Q: What does PBE give for Ce2LuCo6 [P-3m1, No. 164] (no spin)?
A: The formation energy is -0.23 eV per atom.

Q: What does r2SCAN give for BaNb2O6 [Pbam, No. 55]?
A: The magnetic moment is 0.00 μB per atom.

Task: estimate the PBE+U result for TlNiF6 [P-1, No. 2].
Answer: magnetic moment 0.12 μB per atom

Q: What does r2SCAN+rVV10 give for NbICl3 [Imm2, No. 44]?
A: The magnetic moment is 0.00 μB per atom.